Compound; Symmetry; Case; Method; Result
tetragonal Hf2MnFeRu4; I4/mmm, no. 139; -; DFT-r2SCAN; "density 11.97 g/cm³; mean distance to the nearest neighbour 2.699 Å; lattice constant a 6.173 Å; lattice constant c 6.351 Å; mean distance from the Hf site to its 8 nearest neighbours 2.699 Å"
tetragonal Ag2HgGeSe4; I-42m, no. 121; -; DFT-HSE06; "density 7.218 g/cm³; mean distance to the nearest neighbour 2.582 Å; lattice constant a 7.437 Å; lattice constant c 6.695 Å; mean distance from the Ag site to its 14 nearest neighbours 3.374 Å"
monoclinic ordered Cd0.5Hg0.5S; Cm, no. 8; -; DFT-HSE06; "density 6.086 g/cm³; mean distance to the nearest neighbour 2.552 Å; lattice constant a 13.85 Å; lattice constant b 4.179 Å; lattice constant c 7.221 Å; β of the conventional cell 100.1 °"
orthorhombic Ba2PdCu; Amm2, no. 38; -; DFT-PBEsol; "density 6.233 g/cm³; mean distance to the nearest neighbour 2.916 Å; lattice constant a 4.551 Å; lattice constant b 4.436 Å; lattice constant c 11.73 Å; mean distance from the Pd site to its 2 nearest neighbours 2.640 Å"
NaLi2AgHfS4; P-42m; -; DFT-r2SCAN; "density 3.397 g/cm³; mean distance to the nearest neighbour 2.487 Å; lattice constant a 6.072 Å; lattice constant c 5.985 Å; mean distance from Ag to its 4 nearest neighbours 2.614 Å; mean distance from Li to its 4 nearest neighbours 2.514 Å"
triclinic Ag2NbAsO6; P-1, no. 2; -; DFT-r2SCAN; "density 5.524 g/cm³; mean distance to the nearest neighbour 1.834 Å; lattice constant a 6.410 Å; lattice constant b 6.714 Å; lattice constant c 7.412 Å; mean distance from the Nb site to its 4 nearest neighbours 1.939 Å"
tetragonal Mg2LiInS4; I-42m, no. 121; -; DFT-r2SCAN; "density 2.720 g/cm³; mean distance to the nearest neighbour 2.452 Å; lattice constant a 5.692 Å; lattice constant c 11.25 Å; mean distance from the Li site to its 4 nearest neighbours 2.448 Å"
rhombohedral CsRbK2MgAs2; R3m, no. 160; -; DFT-r2SCAN; "density 2.599 g/cm³; mean distance to the nearest neighbour 3.095 Å; lattice constant a 5.952 Å; lattice constant c 29.41 Å; mean distance from the Mg site to its 2 nearest neighbours 2.457 Å"
HfSeS; P3m1; 3 + 3 superlattice; r2SCAN+D3(BJ); "density 6.784 g/cm³; mean distance to the nearest neighbour 2.591 Å; lattice constant a 3.683 Å; lattice constant c 18.10 Å; mean distance from S to its 3 nearest neighbours 2.544 Å; mean distance from Se to its 3 nearest neighbours 2.653 Å"
tetragonal BeCdSe2; P-4m2, no. 115; -; DFT-r2SCAN; "density 5.150 g/cm³; mean distance to the nearest neighbour 2.374 Å; mean distance from Be to its 4 nearest neighbours 2.290 Å; mean distance from Cd to its 4 nearest neighbours 2.626 Å"
rhombohedral ordered AlAs0.4Sb0.6; R-3m, no. 166; -; DFT-PBEsol; "density 5.146 g/cm³; mean distance to the nearest neighbour 2.709 Å; lattice constant a 3.817 Å; lattice constant c 49.87 Å; mean distance from the Al site to its 6 nearest neighbours 2.764 Å"
tetragonal Ag8In; I4/mmm, no. 139; -; DFT-r2SCAN; "density 10.15 g/cm³; mean distance to the nearest neighbour 2.898 Å; lattice constant a 8.779 Å; lattice constant c 4.150 Å; mean distance from the Ag site to its 12 nearest neighbours 2.927 Å"
Ba3Ca; P4/mmm; -; DFT-r2SCAN; "density 3.149 g/cm³; mean distance to the nearest neighbour 4.224 Å; lattice constant a 5.021 Å; lattice constant c 9.456 Å; mean distance from the Ca site to its 8 nearest neighbours 4.182 Å"
trigonal AlSBr; P3m1, no. 156; -; r2SCAN+D3(BJ); "density 3.528 g/cm³; mean distance to the nearest neighbour 2.430 Å; lattice constant a 3.526 Å; lattice constant c 6.076 Å; mean distance from the Al site to its 3 nearest neighbours 2.312 Å"
triclinic Sn3As2Se3S3; P1, no. 1; -; DFT-PBEsol; "density 4.908 g/cm³; mean distance to the nearest neighbour 2.485 Å; lattice constant a 6.597 Å; lattice constant b 6.845 Å; lattice constant c 7.089 Å; mean distance from S to its nearest neighbour 2.278 Å"
monoclinic Ba4Sr2Te3S3; Cm, no. 8; -; DFT-HSE06; "density 4.599 g/cm³; mean distance to the nearest neighbour 3.243 Å; lattice constant a 24.25 Å; lattice constant b 4.667 Å; lattice constant c 8.152 Å; β of the conventional cell 109.6 °"
Sn8SSe6Te; Cmmm; -; DFT-r2SCAN; "density 5.979 g/cm³; mean distance to the nearest neighbour 2.985 Å; lattice constant a 8.528 Å; lattice constant b 24.16 Å; lattice constant c 4.268 Å; mean distance from the Sn site to its 6 nearest neighbours 3.019 Å"
hexagonal SrLiBi; P-6m2, no. 187; -; DFT-r2SCAN; "density 5.521 g/cm³; mean distance to the nearest neighbour 3.038 Å; lattice constant a 4.777 Å; lattice constant c 4.620 Å; mean distance from the Li site to its 3 nearest neighbours 2.758 Å"
rhombohedral Ge3Bi2SeTe5; R3m, no. 160; -; r2SCAN+rVV10; "density 6.909 g/cm³; mean distance to the nearest neighbour 2.903 Å; lattice constant a 4.193 Å; lattice constant c 64.07 Å; mean distance from the Bi site to its 6 nearest neighbours 3.137 Å"
BaMg2Se2S; Imm2; -; DFT-HSE06; "density 4.127 g/cm³; mean distance to the nearest neighbour 2.685 Å; mean distance from S to its 2 nearest neighbours 2.528 Å; mean distance from Se to its 2 nearest neighbours 2.596 Å"
cubic ordered Cs0.5K0.5TaO3; Fm-3m, no. 225; -; DFT-HSE06; "density 7.894 g/cm³; mean distance to the nearest neighbour 2.191 Å; lattice constant a 8.093 Å; mean distance from K to its 12 nearest neighbours 2.861 Å; mean distance from Cs to its 12 nearest neighbours 2.861 Å"
cubic Rh7Ga; Fm-3m, no. 225; +2.4% [001] uniaxial strain; DFT-r2SCAN; "density 11.86 g/cm³; mean distance to the nearest neighbour 2.666 Å; shortest distance from Rh to its first shell of neighbours 2.666 Å; longest distance from Rh to its first shell of neighbours 2.709 Å; mean transverse strain -0.764 %"
InScB2N4; I-42m; -; DFT-r2SCAN; "density 5.070 g/cm³; mean distance to the nearest neighbour 1.770 Å; lattice constant a 4.079 Å; lattice constant c 9.345 Å; mean distance from the Sc site to its 4 nearest neighbours 2.050 Å"
Na3CdH5; I4/mcm; -; DFT-r2SCAN; "density 2.521 g/cm³; mean distance to the nearest neighbour 2.073 Å; lattice constant a 6.756 Å; lattice constant c 10.76 Å; mean distance from the Na site to its first shell of neighbours 2.644 Å"